With r2SCAN meta-GGA, we obtain for wurtzite-stannite MgCu2SiSe4(010) surface (top layer 2 Se, then 2 Cu) a mean of the two principal surface stresses (tension positive) of 0.3 N/m.